Computed values

## Ba2InTiTe5 (Cmc21)
r²SCAN+rVV10 results
mean Ba Bader volume: 28.4 Å^3
mean In Bader volume: 22.9 Å^3
mean Ti Bader volume: 13.2 Å^3
mean Te Bader volume: 43.6 Å^3